DFT results

Task: estimate the r2SCAN+rVV10 result for H adsorbed on clean Ni(110), coverage 11.8 nm⁻² (0.68 nm^2 surface supercell) (remark: from a provisional projection; its electronic state is in doubt).
Answer: ICOHP_avg,before of retained Ni–Ni back bonds for surface Ni that ends up bonded to 1 added H -1.05 eV and mean ICOHP of the intact Ni–Ni back bonds after modification, for surface Ni bonded to 1 added H -0.98 eV